Simulation summary

formula & system & method & remark & result \\
\hline
a Ga dangling bond (backed by two As and one O) with added Cl near the interface of Al2O3 on cation-terminated In0.5Ga0.5As(001) & 0.3 Å into the In0.5Ga0.5As from interface 2, the lower cation-terminated (001) face of In0.5Ga0.5As against Al2O3 & hybrid DFT (HSE06) & one site in one model; one charge is only metastable; a lower structure may be missing; the passivant also bonds to other atoms; this method missed its lab check & Fermi level position above the In$_{0.5}$Ga$_{0.5}$As VBM where the stable charge state changes between 0 and -2 1.27 eV \\
Ga vacancy near the pseudomorphic In$_{0.5}$Ga$_{0.5}$As/InP(001) interface & 2.3 Å inside the In$_{0.5}$Ga$_{0.5}$As layer from interface no. 1, 4-fold As coordination & HISS & one site in one model; the same calculation in HSE06 missed its lab check & Fermi level position above the In$_{0.5}$Ga$_{0.5}$As VBM where the stable charge state changes between -2 and -3 0.71 eV \\